Calculations on Ta occupying Ti sites at the (011) twin plane in C54 TiSi₂ (areal solute density 0.88 atoms/nm², lattice parameters ordered a < b < c) with DFT (PBEsol) (remark: not checked against measurements; the solute's site lies off the boundary plane) yield a segregation energy from the same sort of site in bulk TiSi2 (negative if bound) (most stable site) of 0.07 eV.